Relaxed structures from a DFT study of these cases:
- Cu on In's site with added H near the interface of amorphous HfO2 on amorphous In2O3
- Cu on In's site near the interface of amorphous HfO2 on amorphous In2O3

They can include metastable forms and reference structures, such as a clean host or a free molecule. Learned potentials proposed many of the starting structures, and made any amorphous part.

A periodic cell (CuHHf40In51O158, charge +1), relaxed in r2SCAN:
251
Lattice="11 0 0 0 11 0 0 0 26.2338" pbc="T T T"
O 10.921 9.518 0.053
Hf 5.378 5.554 0.174
O 5.876 9.527 0.239
O 9.531 7.2 0.273
Hf 7.749 8.248 0.252
O 0.008 4.604 0.416
In 9.848 0.261 0.598
O 1.125 0.863 0.558
O 7.757 0.911 0.728
O 3.806 6.613 0.663
In 1.735 5.8 0.8
O 2.756 3.756 0.988
O 2.852 9.714 1.153
In 5.769 0.41 1.381
In 0.808 2.93 1.381
O 3.822 1.341 1.596
In 4.436 8.415 1.584
O 8.702 9.423 1.717
O 9.959 1.995 1.854
O 6.591 7.506 1.886
In 7.994 2.876 1.991
O 5.591 4.734 1.969
In 10.681 8.449 2.006
O 1.434 7.373 2.257
In 2.185 0.197 2.475
O 6.141 2.111 2.623
In 4.239 3.177 2.67
O 8.376 4.775 2.829
O 1.066 4.835 2.881
O 5.655 10.19 3.171
O 0.249 10.258 3.165
O 1.412 2.005 3.272
In 6.667 5.891 3.336
In 7.436 9.034 3.366
O 4.245 7.637 3.545
In 10.192 5.354 3.623
O 9.821 7.463 3.722
In 10.341 1.415 3.873
In 2.417 6.543 3.896
O 8.306 2.001 4.064
O 3.543 4.604 4.171
In 6.384 0.959 4.508
O 2.732 10.606 4.506
O 4.345 2.093 4.599
In 1.643 3.649 4.64
O 10.489 3.437 4.73
O 7.069 7.457 4.712
O 7.927 10.363 4.889
In 4.286 9.142 5.024
O 6.524 4.841 5.225
In 0.9 9.706 5.167
O 2.308 8.111 5.469
In 8.39 3.5 5.579
O 1.315 5.618 5.599
O 10.707 0.509 5.698
O 9.274 5.468 5.713
In 9.023 7.508 5.71
In 4.863 3.699 5.832
In 3.242 0.959 6.099
O 5.138 10.863 6.053
O 6.756 2.318 6.228
O 1.864 2.601 6.447
O 10.411 8.897 6.492
In 6.145 6.432 6.616
In 9.003 10.546 6.622
O 4.75 8.051 6.841
In 10.845 4.885 7.039
O 4.371 5.314 7.122
In 2.702 6.708 7.077
O 7.625 7.749 7.328
O 9.681 3.067 7.422
In 0.348 1.573 7.515
O 4.301 2.355 7.513
O 1.881 10.883 7.486
In 6.023 1.127 7.753
O 7.434 10.507 8.025
O 1.693 4.99 8.17
O 10.345 6.564 8.226
O 10.134 0.084 8.375
In 5.859 9.083 8.36
O 7.445 5.004 8.456
In 3.013 3.516 8.63
In 0.316 9.103 8.579
O 1.871 7.668 8.734
O 4.641 10.828 8.911
In 8.479 6.935 9.051
In 8.592 3.35 9.349
O 1.512 2.128 9.365
In 2.614 0.257 9.499
O 6.989 1.72 9.539
O 5.941 7.278 9.488
O 9.512 8.835 9.687
In 0.764 5.956 9.784
O 10.376 4.328 9.892
In 8.644 10.869 9.918
In 6.023 5.114 9.966
O 4.168 4.308 10.141
H 3.055 7.395 10.133
O 1.282 9.948 10.368
O 6.429 9.578 10.517
O 9.404 1.782 10.739
In 5.563 0.549 10.759
In 0.288 2.881 11.097
O 8.218 6.87 11.084
O 3.272 7.35 11.091
O 3.615 1.047 11.207
O 7.513 4.123 11.235
Cu 5.919 7.937 11.217
O 1.64 4.71 11.492
O 0.395 7.117 11.474
O 5.676 6.176 11.8
In 9.611 8.231 11.793
In 1.826 8.664 11.893
In 3.639 5.36 11.963
O 8.836 10.208 12.019
O 6.637 0.949 12.433
In 8.107 2.477 12.372
In 7.694 5.718 12.742
O 1.02 1.708 12.765
O 10.111 3.747 12.849
In 3.109 2.119 12.904
In 0.174 5.535 12.991
O 5.828 8.564 12.952
O 4.404 3.686 13.104
O 0.163 9.075 13.269
In 7.108 10.139 13.37
O 9.434 6.849 13.492
O 3.105 9.119 13.458
In 10.196 10.867 13.528
O 9.213 1.607 13.985
O 3.853 6.125 14.048
O 7.137 3.359 14.128
O 1.458 4.1 14.247
Hf 0.101 2.689 14.536
O 6.666 5.889 14.532
O 3.673 0.995 14.553
Hf 4.448 8.074 14.597
O 8.809 9.443 14.67
Hf 5.374 4.235 14.813
O 0.755 6.516 14.787
In 2.201 10.473 14.764
O 0.459 0.578 15.121
O 6.89 0.35 15.17
Hf 10.405 8.004 15.183
Hf 2.399 5.526 15.51
O 6.202 8.437 15.497
Hf 7.937 2.204 15.64
O 9.635 3.621 15.664
O 1.162 8.92 15.726
O 3.552 3.856 15.887
O 3.833 9.767 16.042
Hf 4.906 0.624 16.199
O 9.128 6.515 16.24
O 5.878 2.615 16.251
O 3.368 7.228 16.252
Hf 7.077 6.843 16.386
O 9.16 0.803 16.601
O 0.913 2.503 16.552
Hf 8.064 10.066 16.553
O 5.652 5.361 16.689
O 9.912 9.116 16.956
Hf 9.344 4.755 17.295
Hf 2.33 8.594 17.338
Hf 0.116 0.862 17.401
O 1.791 5.099 17.386
O 8.006 3.233 17.499
O 6.246 10.789 17.503
O 3.609 1.154 17.6
Hf 2.57 3.148 17.636
O 7.459 8.392 17.658
Hf 6.227 4.024 18.019
O 1.403 10.396 17.957
O 0.772 7.495 18.114
O 7.609 5.647 18.245
O 4.399 3.426 18.541
O 10.614 4.502 18.758
O 8.521 10.286 18.818
O 1.487 1.711 18.933
O 10.064 1.598 19.016
Hf 10.143 8.641 18.955
Hf 6.556 9.676 19.131
O 3.188 9.048 19.192
Hf 2.913 0.161 19.398
Hf 1.25 5.852 19.355
O 5.8 7.872 19.503
O 2.128 3.913 19.623
O 3.186 6.265 19.636
O 9.027 7.29 19.858
O 4.951 10.748 19.909
Hf 0.228 2.973 20.121
O 6.106 4.516 20.087
Hf 7.123 6.442 20.245
Hf 8.941 0.601 20.41
O 10.543 10.006 20.351
Hf 4.082 3.683 20.511
O 7.203 1.814 20.565
O 0.463 7.534 20.607
Hf 4.023 7.681 20.593
O 3.648 1.718 20.786
O 7.191 10.255 21.049
O 0.302 4.983 21.16
O 1.974 10.74 21.224
O 9.581 2.516 21.311
O 8.442 5.168 21.271
Hf 5.631 0.788 21.532
O 5.474 6.664 21.633
Hf 7.465 3.501 21.805
Hf 0.873 9.142 21.827
Hf 9.88 6.585 21.852
O 1.089 2.509 21.975
O 3.197 4.732 21.962
O 7.82 7.609 21.991
O 5.379 2.875 22.124
O 2.755 8.033 22.123
O 9.289 0.169 22.366
O 10.014 8.567 22.678
O 4.27 10.932 22.727
Hf 2.493 1.092 22.818
Hf 8.044 9.591 22.893
Hf 1.305 4.485 23.01
O 6.505 4.776 23.218
Hf 10.239 1.808 23.257
O 0.555 6.472 23.25
O 6.784 0.313 23.495
O 8.209 2.744 23.459
Hf 6.615 6.777 23.469
Hf 4.453 4.407 23.57
O 0.812 0.581 23.743
O 6.198 8.811 23.67
O 3.006 2.835 23.809
O 9.072 6.33 23.903
O 1.175 9.023 23.902
O 10.737 3.69 23.987
Hf 2.655 7.314 24.109
O 4.679 6.387 24.203
O 2.535 5.253 24.432
Hf 5.06 10.311 24.539
Hf 10.477 7.902 24.735
O 8.613 9.087 24.831
O 3.148 0.444 24.858
O 3.562 8.929 24.938
O 9.388 1.132 24.994
Hf 7.458 1.791 25.083
In 9.42 4.798 25.345
O 4.969 3.863 25.465
O 5.508 1.148 25.563
O 6.889 6.611 25.584
Hf 1.841 10.101 25.621
O 1.284 7.338 25.66
In 3.548 2.256 25.875
O 7.907 3.568 26.127

A periodic cell (CuHHf40In51O158, charge +1), relaxed in r2SCAN:
251
Lattice="11 0 0 0 11 0 0 0 26.2338" pbc="T T T"
O 10.894 9.511 0.033
Hf 7.714 8.18 0.229
Hf 5.485 5.553 0.273
O 9.519 7.19 0.29
O 5.844 9.509 0.259
O 10.967 4.582 0.419
In 9.841 0.253 0.621
O 1.082 0.854 0.563
O 3.814 6.526 0.568
O 7.745 0.879 0.738
In 1.754 5.729 0.676
O 2.716 3.708 0.992
O 2.802 9.705 1.137
In 5.743 0.379 1.389
In 0.768 2.912 1.388
In 4.34 8.343 1.475
O 3.792 1.303 1.595
O 6.45 7.282 1.677
O 8.652 9.357 1.709
O 9.915 1.996 1.884
In 10.69 8.376 1.93
In 7.946 2.878 2.015
O 5.557 4.661 2.046
O 1.472 7.315 2.14
In 2.141 0.177 2.469
O 6.112 2.063 2.636
In 4.2 3.107 2.682
O 1.02 4.807 2.888
O 8.268 4.742 2.986
O 0.194 10.236 3.093
O 5.624 10.199 3.233
O 1.374 1.983 3.281
In 6.523 5.933 3.403
In 7.452 9.159 3.364
O 4.226 7.549 3.456
In 10.146 5.366 3.608
In 2.352 6.487 3.823
O 9.999 7.488 3.772
In 10.3 1.431 3.902
O 8.259 1.989 4.084
O 3.502 4.523 4.173
O 7.126 7.547 4.545
O 2.675 10.572 4.519
In 6.343 0.956 4.561
O 4.349 1.987 4.643
In 1.577 3.627 4.644
O 10.432 3.446 4.755
In 4.223 9.062 4.929
O 7.867 10.409 4.986
In 0.786 9.619 5.058
O 6.41 4.96 5.348
O 2.233 8.075 5.359
In 8.306 3.568 5.506
O 1.276 5.604 5.571
O 10.705 0.497 5.702
O 9.197 5.507 5.667
In 8.952 7.547 5.676
In 4.781 3.698 5.806
In 3.202 0.881 6.146
O 6.695 2.37 6.221
O 5.084 10.673 6.216
O 1.839 2.581 6.432
O 10.357 8.922 6.5
O 4.626 7.909 6.741
In 8.983 10.594 6.689
In 10.743 4.952 6.993
In 6.056 6.324 6.988
In 2.615 6.711 7.017
O 4.194 5.202 7.219
O 7.524 7.9 7.206
O 9.608 3.132 7.43
In 0.324 1.631 7.521
O 4.205 2.347 7.476
O 1.888 10.908 7.619
In 6.011 1.397 7.902
In 5.715 9.351 7.963
O 1.54 5.026 8.151
O 7.419 10.791 8.169
O 10.107 6.506 8.259
O 10.143 0.153 8.393
In 2.955 3.62 8.541
O 7.257 5.214 8.531
In 0.406 9.285 8.563
O 1.76 7.687 8.652
O 4.711 0.008 9.054
In 8.288 7.2 9.062
In 8.618 3.503 9.343
O 6.031 7.825 9.349
O 1.475 2.203 9.359
In 2.647 0.401 9.618
O 6.607 2.469 9.596
In 0.627 6.033 9.738
O 9.587 8.908 9.663
O 10.345 4.373 10.029
H 2.968 7.486 10.016
In 8.711 10.859 9.999
In 5.998 4.665 10.123
O 4.024 4.283 10.163
O 1.339 10.017 10.41
O 9.287 1.856 10.652
In 5.545 0.837 10.884
O 3.254 7.434 10.955
O 6.535 9.904 10.988
In 0.313 2.876 11.11
O 8.136 7.161 11.108
Cu 5.919 8.142 11.151
O 3.58 1.244 11.331
O 7.639 4.328 11.401
O 1.604 4.736 11.513
O 5.621 6.268 11.533
O 0.429 7.152 11.47
In 9.694 8.292 11.802
In 3.598 5.477 11.902
In 1.89 8.695 11.905
O 9.003 10.289 12.036
O 6.765 1.168 12.456
In 8.251 2.653 12.464
In 7.5 6.05 12.724
O 0.953 1.612 12.772
O 10.193 3.695 12.9
In 0.14 5.535 12.944
O 5.95 8.445 12.994
In 3.015 2.331 13.053
O 4.48 3.805 13.103
In 7.139 10.209 13.196
O 0.239 9.055 13.293
O 3.227 9.185 13.418
O 9.428 6.858 13.461
In 10.297 10.881 13.56
O 3.603 6.303 13.889
O 9.259 1.593 14.041
O 1.623 3.931 14.188
O 7.234 3.405 14.262
O 6.408 5.987 14.491
O 3.681 1.048 14.577
Hf 0.14 2.651 14.582
Hf 4.52 8.06 14.564
O 8.857 9.42 14.615
Hf 5.445 4.159 14.85
O 0.665 6.34 14.836
In 2.259 10.459 14.75
O 6.906 0.302 15.119
O 0.521 0.549 15.177
Hf 10.418 7.968 15.158
Hf 2.425 5.507 15.461
O 6.278 8.456 15.538
Hf 7.981 2.124 15.685
O 9.696 3.573 15.705
O 1.221 8.837 15.68
O 3.607 3.863 15.887
O 3.866 9.73 16.021
Hf 4.935 0.594 16.188
O 9.06 6.451 16.186
O 5.918 2.531 16.302
O 3.457 7.161 16.25
Hf 7.062 6.817 16.418
Hf 8.055 9.97 16.482
O 9.187 0.707 16.61
O 0.956 2.485 16.579
O 5.737 5.257 16.712
O 9.909 9.013 16.92
Hf 9.36 4.728 17.294
Hf 2.376 8.542 17.302
Hf 0.148 0.836 17.414
O 1.832 5.079 17.366
O 8.065 3.175 17.533
O 6.287 10.754 17.482
O 3.632 1.116 17.598
Hf 2.609 3.14 17.639
O 7.488 8.34 17.686
O 1.41 10.348 17.936
Hf 6.283 3.944 18.066
O 0.803 7.465 18.088
O 7.639 5.601 18.279
O 4.433 3.387 18.562
O 10.645 4.482 18.747
O 8.56 10.239 18.825
O 1.513 1.681 18.944
Hf 10.168 8.618 18.941
O 10.083 1.58 19.023
Hf 6.59 9.663 19.122
O 3.214 9.03 19.159
Hf 1.272 5.83 19.329
Hf 2.936 0.139 19.383
O 5.821 7.864 19.491
O 2.152 3.893 19.62
O 3.206 6.243 19.622
O 9.061 7.267 19.86
O 4.974 10.733 19.902
Hf 0.247 2.953 20.121
O 6.132 4.481 20.111
Hf 7.149 6.424 20.229
O 10.57 9.99 20.342
Hf 8.965 0.575 20.411
Hf 4.103 3.67 20.528
O 7.224 1.804 20.568
O 0.487 7.518 20.574
Hf 4.035 7.674 20.562
O 3.672 1.701 20.789
O 7.208 10.251 21.05
O 0.314 4.957 21.149
O 1.994 10.726 21.224
O 9.602 2.493 21.324
O 8.457 5.152 21.278
Hf 5.644 0.778 21.525
O 5.48 6.635 21.578
Hf 7.475 3.491 21.819
Hf 9.912 6.561 21.833
Hf 0.89 9.12 21.804
O 1.112 2.488 21.974
O 3.214 4.721 21.98
O 7.823 7.596 21.988
O 5.395 2.852 22.141
O 2.783 8.048 22.098
O 9.308 0.147 22.374
O 10.024 8.544 22.659
O 4.285 10.932 22.732
Hf 2.508 1.082 22.813
Hf 8.052 9.572 22.889
Hf 1.33 4.471 23
O 6.5 4.772 23.214
O 0.641 6.481 23.185
Hf 10.254 1.79 23.266
Hf 6.547 6.789 23.41
O 6.802 0.31 23.516
O 8.232 2.762 23.492
Hf 4.463 4.402 23.607
O 6.178 8.821 23.649
O 0.834 0.579 23.772
O 3.025 2.825 23.814
O 9.19 6.297 23.895
O 1.169 9.025 23.88
O 10.769 3.667 23.985
O 4.627 6.415 24.094
Hf 2.645 7.302 24.075
O 2.515 5.232 24.475
Hf 5.05 10.309 24.542
Hf 10.471 7.881 24.712
O 8.59 9.037 24.816
O 3.155 0.443 24.865
O 3.541 8.924 24.941
O 9.394 1.123 25.009
Hf 7.461 1.765 25.089
In 9.406 4.739 25.305
O 4.978 3.898 25.512
O 6.92 6.565 25.468
O 5.505 1.147 25.576
O 1.257 7.324 25.626
Hf 1.808 10.115 25.582
In 3.559 2.26 25.875
O 7.879 3.566 26.159

A periodic cell (CuHHf40In51O158, charge +2, net moment 1 μB), relaxed in r2SCAN:
251
Lattice="11 0 0 0 11 0 0 0 26.2338" pbc="T T T"
O 10.895 9.471 0.04
Hf 5.423 5.491 0.21
Hf 7.729 8.202 0.225
O 5.855 9.487 0.237
O 9.524 7.174 0.296
O 1.109 0.778 0.545
O 10.984 4.553 0.467
In 9.788 0.187 0.584
In 1.809 5.674 0.608
O 7.727 0.878 0.714
O 3.839 6.536 0.684
O 2.719 3.672 0.982
In 0.774 2.791 1.241
O 2.765 9.576 1.199
In 5.766 0.359 1.38
O 3.81 1.267 1.588
In 4.449 8.369 1.57
O 8.658 9.399 1.704
O 9.926 1.929 1.827
O 6.572 7.446 1.864
In 7.971 2.856 1.99
O 5.593 4.661 2
In 10.627 8.413 1.961
O 1.457 7.3 2.197
In 2.167 0.157 2.467
O 6.133 2.05 2.628
In 4.223 3.103 2.673
O 8.349 4.775 2.799
O 1.118 5.142 2.872
O 0.248 10.206 3.126
O 1.409 2.047 3.193
O 5.621 10.137 3.174
In 6.638 5.871 3.356
In 7.417 9.015 3.367
In 10.152 5.364 3.589
O 4.264 7.605 3.552
O 9.875 7.471 3.726
In 10.336 1.426 3.849
In 2.487 6.514 3.946
O 8.305 2.026 4.073
O 3.538 4.552 4.158
In 6.372 0.946 4.522
O 2.703 10.597 4.508
O 4.341 2.061 4.609
O 10.517 3.47 4.595
In 1.637 3.651 4.624
O 7.105 7.438 4.705
O 7.907 10.377 4.866
In 4.284 9.133 5.029
In 0.869 9.677 5.133
O 6.517 4.832 5.243
O 2.308 8.098 5.458
In 8.377 3.507 5.582
O 1.355 5.587 5.632
O 10.7 0.508 5.663
O 9.3 5.45 5.699
In 9.035 7.489 5.727
In 4.855 3.674 5.841
In 3.217 0.937 6.113
O 5.112 10.845 6.07
O 6.742 2.306 6.237
O 1.836 2.573 6.404
O 10.398 8.91 6.48
In 8.983 10.551 6.605
In 6.163 6.392 6.681
O 4.75 8.025 6.852
In 10.862 4.896 7.067
O 4.369 5.291 7.131
In 2.722 6.716 7.103
O 7.625 7.752 7.334
O 9.679 3.08 7.376
In 0.341 1.572 7.506
O 4.269 2.342 7.522
O 1.854 10.874 7.529
In 6 1.123 7.769
O 7.408 10.499 8.014
O 1.715 5.006 8.195
O 10.357 6.6 8.196
O 10.102 0.107 8.353
O 7.421 5.046 8.435
In 5.834 9.088 8.385
In 0.334 9.153 8.58
In 3.039 3.54 8.671
O 1.878 7.701 8.74
O 4.625 10.836 8.951
In 8.506 6.967 9.057
In 8.573 3.367 9.326
O 1.504 2.157 9.351
In 2.6 0.289 9.54
O 6.995 1.719 9.537
O 5.922 7.32 9.542
O 9.523 8.859 9.679
O 10.367 4.362 9.817
In 0.772 5.999 9.778
In 8.611 10.889 9.899
In 6.046 5.169 10.003
O 4.195 4.348 10.161
H 3.089 7.394 10.156
O 1.268 9.978 10.414
O 6.436 9.615 10.566
O 9.412 1.804 10.721
In 5.54 0.58 10.797
In 0.273 2.935 11.058
O 8.226 6.888 11.086
O 3.285 7.35 11.117
O 3.595 1.121 11.23
O 7.536 4.152 11.207
Cu 5.936 7.972 11.281
O 1.642 4.717 11.477
O 0.401 7.138 11.471
In 9.617 8.255 11.794
O 5.699 6.204 11.856
In 1.841 8.665 11.918
In 3.652 5.373 11.989
O 8.89 10.254 11.991
O 6.666 0.976 12.428
In 8.115 2.513 12.36
O 0.938 1.667 12.71
O 10.112 3.768 12.82
In 7.724 5.73 12.766
In 3.051 2.168 12.951
In 0.181 5.543 12.981
O 5.872 8.598 13.034
O 4.398 3.699 13.112
In 10.412 0.056 13.226
O 0.151 9.126 13.258
In 7.191 10.183 13.364
O 9.456 6.867 13.482
O 3.112 9.107 13.482
O 9.215 1.605 13.957
O 7.134 3.429 14.09
O 3.909 6.114 14.098
O 1.491 4.043 14.216
O 3.633 1.017 14.563
Hf 0.074 2.699 14.567
O 6.738 5.933 14.58
O 0.767 6.521 14.742
Hf 4.467 8.098 14.662
O 8.732 9.362 14.694
Hf 5.365 4.298 14.815
In 2.202 10.461 14.804
O 0.454 0.583 15.072
Hf 10.4 8.066 15.141
O 6.877 0.393 15.162
Hf 2.387 5.537 15.515
Hf 7.922 2.249 15.601
O 9.63 3.677 15.627
O 6.165 8.432 15.683
O 1.178 8.875 15.708
O 3.544 3.875 15.898
O 3.848 9.776 16.027
Hf 4.897 0.633 16.183
O 5.876 2.652 16.23
O 9.21 6.574 16.286
O 3.338 7.23 16.274
Hf 7.12 6.858 16.416
Hf 8.07 10.127 16.519
O 9.127 0.879 16.576
O 0.867 2.483 16.563
O 5.653 5.396 16.696
O 10.024 9.393 16.913
Hf 9.366 4.771 17.294
Hf 0.084 0.794 17.371
O 1.736 5.102 17.375
Hf 2.26 8.553 17.373
O 8.006 3.265 17.465
O 6.21 10.719 17.468
O 3.644 1.194 17.606
Hf 2.546 3.146 17.631
O 7.753 8.395 17.722
O 1.524 10.44 17.848
Hf 6.214 4.033 17.999
O 0.663 7.519 18.148
O 7.618 5.649 18.239
O 4.373 3.471 18.537
O 10.594 4.474 18.785
Hf 9.915 8.628 18.821
O 8.458 10.383 18.802
O 1.483 1.692 18.922
O 10.075 1.553 19.021
Hf 6.544 9.67 19.119
O 3.16 9.035 19.199
Hf 2.91 0.159 19.364
Hf 1.202 5.844 19.382
O 5.817 7.835 19.414
O 2.107 3.904 19.631
O 3.149 6.256 19.619
O 9.041 7.2 19.897
O 4.945 10.727 19.896
Hf 0.224 2.935 20.119
O 6.108 4.487 20.085
Hf 7.125 6.408 20.239
O 10.492 9.891 20.252
Hf 8.928 0.596 20.411
Hf 4.061 3.678 20.507
Hf 4.019 7.671 20.548
O 7.191 1.786 20.577
O 0.503 7.417 20.685
O 3.65 1.707 20.771
O 7.172 10.219 21.049
O 0.278 4.914 21.197
O 1.928 10.732 21.196
O 9.572 2.482 21.318
O 8.421 5.13 21.294
Hf 5.61 0.768 21.523
O 5.474 6.661 21.593
Hf 7.447 3.473 21.812
Hf 0.841 9.096 21.758
Hf 9.885 6.531 21.85
O 1.078 2.466 21.987
O 3.185 4.719 21.996
O 7.811 7.578 22.003
O 5.362 2.852 22.135
O 2.776 8.028 22.094
O 9.315 0.111 22.352
O 10.013 8.518 22.666
O 4.253 10.903 22.72
Hf 2.463 1.041 22.811
Hf 8.042 9.55 22.877
Hf 1.3 4.431 23.031
O 6.484 4.746 23.23
Hf 10.231 1.765 23.257
O 0.58 6.419 23.281
Hf 6.566 6.756 23.44
O 6.777 0.286 23.493
O 8.211 2.728 23.47
Hf 4.449 4.356 23.584
O 6.189 8.784 23.674
O 0.801 0.553 23.771
O 2.995 2.788 23.816
O 9.108 6.286 23.924
O 1.164 8.986 23.862
O 10.751 3.627 24.036
O 4.634 6.355 24.149
Hf 2.646 7.279 24.051
O 2.498 5.207 24.518
Hf 5.043 10.276 24.523
Hf 10.475 7.853 24.713
O 8.608 9.043 24.821
O 3.133 0.374 24.871
O 3.55 8.874 24.932
O 9.365 1.09 24.991
Hf 7.438 1.752 25.067
In 9.406 4.741 25.345
O 4.956 3.829 25.489
O 5.49 1.109 25.556
O 6.873 6.578 25.554
Hf 1.823 10.014 25.601
O 1.3 7.347 25.663
In 3.557 2.191 25.861
O 7.874 3.544 26.134

A periodic cell (CuHHf40In51O158, charge +2, net moment 1 μB), relaxed in r2SCAN:
251
Lattice="11 0 0 0 11 0 0 0 26.2338" pbc="T T T"
O 10.894 9.521 0.03
Hf 7.716 8.194 0.224
Hf 5.49 5.553 0.264
O 9.519 7.202 0.288
O 5.844 9.518 0.26
O 10.963 4.592 0.425
In 9.839 0.263 0.613
O 1.085 0.86 0.563
O 3.82 6.527 0.568
O 7.743 0.895 0.735
In 1.755 5.736 0.665
O 2.718 3.715 0.989
O 2.802 9.707 1.138
In 5.743 0.386 1.388
In 0.771 2.918 1.384
In 4.343 8.347 1.463
O 3.794 1.309 1.593
O 6.468 7.298 1.687
O 8.655 9.375 1.704
O 9.922 2.002 1.881
In 10.691 8.386 1.922
In 7.949 2.869 2.009
O 5.564 4.664 2.039
O 1.466 7.315 2.139
In 2.147 0.182 2.468
O 6.113 2.068 2.643
In 4.205 3.111 2.678
O 1.022 4.806 2.89
O 8.254 4.699 3.069
O 0.201 10.24 3.103
O 5.626 10.203 3.24
O 1.379 1.985 3.283
In 6.505 5.942 3.401
O 4.235 7.545 3.448
In 7.449 9.15 3.351
In 10.153 5.375 3.601
In 2.361 6.486 3.812
O 9.974 7.491 3.752
In 10.314 1.424 3.898
O 8.271 1.949 4.076
O 3.507 4.524 4.171
O 2.687 10.572 4.522
In 6.353 0.949 4.559
O 4.356 1.985 4.646
In 1.58 3.628 4.644
O 7.104 7.551 4.553
O 10.432 3.45 4.762
In 4.236 9.064 4.916
O 7.864 10.376 5
In 0.8 9.618 5.058
O 6.401 4.968 5.346
In 8.294 3.591 5.428
O 2.246 8.074 5.356
O 1.277 5.61 5.565
O 10.718 0.498 5.709
O 9.193 5.524 5.674
In 8.942 7.565 5.655
In 4.782 3.696 5.802
In 3.212 0.883 6.144
O 6.714 2.382 6.212
O 5.101 10.681 6.223
O 1.855 2.586 6.437
O 10.368 8.913 6.504
O 4.633 7.919 6.745
In 8.998 10.596 6.681
In 10.74 4.954 6.974
In 6.057 6.331 6.968
In 2.617 6.71 7.008
O 4.199 5.206 7.218
O 7.522 7.916 7.205
O 9.64 3.129 7.441
In 0.333 1.631 7.517
O 4.221 2.348 7.483
O 1.904 10.909 7.624
In 6.032 1.409 7.894
In 5.731 9.366 7.937
O 1.532 5.021 8.138
O 7.44 10.803 8.187
O 10.101 6.497 8.281
O 10.169 0.124 8.397
In 2.954 3.621 8.524
O 7.269 5.243 8.555
In 0.42 9.272 8.559
O 1.777 7.681 8.659
In 8.286 7.204 9.047
O 4.732 0.013 9.06
In 8.646 3.522 9.317
O 6.04 7.83 9.339
O 1.475 2.207 9.36
In 2.649 0.403 9.615
O 6.624 2.489 9.595
In 0.648 6.033 9.729
O 9.582 8.875 9.687
H 3.048 7.53 10.027
In 8.745 10.881 9.99
O 10.331 4.411 10.08
In 5.999 4.622 10.115
O 4.018 4.297 10.153
O 1.338 10.015 10.41
O 9.299 1.875 10.638
In 5.541 0.842 10.878
O 3.33 7.49 10.968
O 6.509 9.888 11.029
In 0.319 2.88 11.102
O 7.888 7.376 11.163
Cu 5.991 8.094 11.16
O 3.581 1.256 11.325
O 7.664 4.375 11.4
O 1.611 4.756 11.493
O 5.627 6.233 11.538
O 0.423 7.167 11.455
In 9.69 8.314 11.805
In 3.594 5.479 11.9
In 1.896 8.699 11.908
O 9.005 10.307 12.022
O 6.787 1.168 12.424
In 8.264 2.672 12.451
O 0.952 1.61 12.764
In 7.467 6.015 12.774
O 10.2 3.692 12.893
In 0.147 5.529 12.92
O 5.994 8.404 13.014
In 3.015 2.336 13.051
O 4.475 3.819 13.103
In 7.148 10.213 13.211
O 0.222 9.048 13.285
O 9.387 6.826 13.355
O 3.234 9.209 13.415
In 10.316 10.901 13.538
O 3.539 6.337 13.859
O 9.259 1.599 14.029
O 7.237 3.433 14.244
O 1.617 3.942 14.168
O 6.336 6.002 14.504
O 3.691 1.059 14.571
Hf 0.139 2.657 14.58
Hf 4.49 8.059 14.575
O 8.864 9.422 14.6
O 0.622 6.342 14.818
In 2.266 10.476 14.761
Hf 5.429 4.148 14.868
O 6.913 0.311 15.103
O 0.522 0.554 15.169
Hf 10.421 7.997 15.161
Hf 2.397 5.515 15.45
O 6.275 8.475 15.501
Hf 7.985 2.139 15.672
O 9.695 3.584 15.692
O 1.22 8.841 15.671
O 3.592 3.881 15.876
O 3.863 9.732 16.024
O 9.027 6.458 16.135
Hf 4.935 0.603 16.192
O 3.452 7.164 16.238
O 5.92 2.534 16.288
Hf 7.045 6.823 16.418
Hf 8.058 9.986 16.477
O 9.19 0.72 16.599
O 0.959 2.496 16.567
O 5.733 5.251 16.721
O 9.899 9.003 16.914
Hf 9.356 4.746 17.281
Hf 2.373 8.551 17.313
Hf 0.148 0.854 17.417
O 1.818 5.091 17.353
O 8.068 3.189 17.518
O 6.298 10.778 17.473
O 3.624 1.127 17.586
Hf 2.604 3.154 17.641
O 7.451 8.359 17.657
O 1.398 10.352 17.931
Hf 6.292 3.95 18.079
O 0.801 7.475 18.078
O 7.643 5.617 18.27
O 4.433 3.394 18.553
O 10.636 4.497 18.735
O 8.563 10.24 18.812
O 1.511 1.695 18.935
O 10.079 1.594 19.016
Hf 10.179 8.637 18.951
Hf 6.586 9.681 19.12
O 3.217 9.048 19.152
Hf 1.266 5.843 19.327
Hf 2.936 0.154 19.386
O 5.821 7.883 19.489
O 2.15 3.909 19.611
O 3.198 6.267 19.604
O 9.05 7.296 19.847
O 4.975 10.754 19.892
Hf 0.24 2.97 20.119
O 6.13 4.498 20.107
Hf 7.147 6.442 20.232
O 10.569 10.013 20.347
Hf 8.961 0.587 20.408
Hf 4.102 3.68 20.524
O 7.221 1.822 20.558
O 0.481 7.538 20.564
Hf 4.034 7.685 20.56
O 3.668 1.714 20.784
O 7.21 10.266 21.041
O 0.311 4.972 21.139
O 1.995 10.738 21.217
O 9.598 2.506 21.319
O 8.458 5.167 21.268
Hf 5.646 0.794 21.524
O 5.477 6.651 21.573
Hf 7.477 3.506 21.816
Hf 9.908 6.577 21.833
Hf 0.891 9.136 21.807
O 1.11 2.503 21.965
O 3.214 4.736 21.97
O 7.823 7.606 21.985
O 5.394 2.866 22.133
O 2.779 8.061 22.091
O 9.301 0.164 22.371
O 10.023 8.559 22.656
O 4.283 10.944 22.726
Hf 2.506 1.096 22.809
Hf 8.051 9.587 22.887
Hf 1.33 4.484 22.994
O 6.498 4.787 23.205
O 0.64 6.494 23.176
Hf 10.252 1.803 23.263
Hf 6.544 6.802 23.41
O 6.798 0.328 23.507
O 8.231 2.781 23.491
Hf 4.462 4.414 23.6
O 6.179 8.836 23.644
O 0.829 0.589 23.76
O 3.023 2.837 23.806
O 9.19 6.308 23.891
O 1.17 9.036 23.879
O 10.771 3.68 23.982
O 4.626 6.426 24.089
Hf 2.646 7.314 24.07
O 2.514 5.244 24.469
Hf 5.047 10.321 24.536
Hf 10.471 7.893 24.709
O 8.591 9.051 24.812
O 3.151 0.453 24.86
O 3.543 8.933 24.941
O 9.389 1.138 25.005
Hf 7.456 1.781 25.085
In 9.409 4.748 25.301
O 4.98 3.903 25.501
O 6.917 6.58 25.467
O 5.503 1.154 25.573
O 1.258 7.334 25.622
Hf 1.81 10.123 25.584
In 3.559 2.268 25.869
O 7.876 3.583 26.163
